Computed values

NaGaCr2O8 in No. 12, (100) plane strained biaxially by +3.6% / r2SCAN / effective mass of electrons 2.42 m0
Sn in No. 63 / HSE06 / theoretical minimum direct band gap 0.464 eV; vs expt.: Sn (α, Fd-3m): band gap = 0.0 eV (300 K)
Pd3Si4 in C2/m / SevenNet-0 (machine-learned potential) / volume 16.2 Å3/atom
AlPb2TaO6 in Fm-3m / PBEsol / bulk modulus 188 GPa
HfTe2 in No. 186, (0001) plane strained biaxially by +1.6% / HSE06+D3(BJ) / theoretical bandgap 0.28 eV
Ba6SiGeO2 in I-42m, +3% uniaxial strain along [110] / r2SCAN / average transverse strain -0.667 %
Ba2CaRuS6 in No. 87 / mBEEF (remark: doubtful: it includes the strain energy of another functional's geometry) / formation enthalpy -1.33 eV per atom
Ag2CoGeSe4 in No. 31, parallel spin alignment / rev-vdW-DF2 / net magnetization 0.35 Bohr magnetons per atom